Formula, Space group, Case, Method, Result
monoclinic Hf₄FeNiAs₂, Pm, -, PBEsol, density of states within about 0.4 eV of the Fermi level 0.714 states/eV per atom
orthorhombic Nb₂RuPd₅, Pbam, "neutral Pd vacancy defect (v_Pd) (site 2 of 3), 32-atom cell", rSCAN, density of states within about 0.4 eV of the Fermi level 0.608 states/eV per atom
TiTaCo2, P4/mmm, -, PBEsol, density of states within about 0.4 eV of the Fermi level 0.852 states/eV per atom
hexagonal Zr₅Pb₃S, P6₃/mcm, -, PBEsol, density of states within about 0.4 eV of the Fermi level 0.553 states/eV per atom
monoclinic Ge₇Si₄C, Cm, "neutral H interstitial (Hᵢ), 36-atom cell", PBEsol, density of states within about 0.4 eV of the Fermi level 0.118 states/eV per atom
tetragonal MnFe₅Co₂, I4/mmm, "neutral B interstitial (Bᵢ), 32-atom cell", r²SCAN, density of states within about 0.4 eV of the Fermi level 0.593 states/eV per atom; spin polarisation near the Fermi level -36.79 %; net spin moment of the cell 78.75 μB; largest spin moment on one atom 3.126 μB
MgZr2, C2/m, "Sc substituting for Zr, 1 in 24", r2SCAN+SOC, density of states within about 0.4 eV of the Fermi level 0.728 states/eV per atom
Ti4Ta4C7N, Fdd2, far pair, vdW-DF3-opt2, density of states within about 0.4 eV of the Fermi level 0.302 states/eV per atom
ZrMnPt2, I4/mmm, "Ag substituting for Pt, 1 in 16", PBEsol, density of states within about 0.4 eV of the Fermi level 0.682 states/eV per atom; spin polarisation near the Fermi level -46.60 %; net spin moment of the cell 26.61 μB; largest spin moment on one atom 3.370 μB
tetragonal BeCu₂GeSe₄, I4̄2m, "substitutional Sb impurity at the Se site (Sb_Se), 1 in 16", HSE12, density of states within about 0.4 eV of the Fermi level 0.051 states/eV per atom
orthorhombic Ca₂Zn₄GeSi₃, C222, "substitutional As impurity at the Si site (As_Si) (5-fold site), 1 in 9", r²SCAN, density of states within about 0.4 eV of the Fermi level 0.151 states/eV per atom
orthorhombic Zr₃CP, Cmcm, -, r2SCAN+SOC, density of states within about 0.4 eV of the Fermi level 0.415 states/eV per atom